[Ga(C4H4O6)(H2O)4]⁺ in aqueous solution, octahedral, singlet, ligand bound by 1 alcohol O and 1 carboxyl O, protonated at alcohol O and carboxyl O; ligand, in any protonation state: L-tartrate by B3LYP-D4/C-PCM with no outer waters -> bond length from Ga to the ligand's alcohol O 1.882 Å, gallium–carboxyl oxygen bond length 1.958 Å, length of the shortest Ga–OH₂ bond 2.030 Å, max. gallium–water bond length r(Ga–Ow) 2.062 Å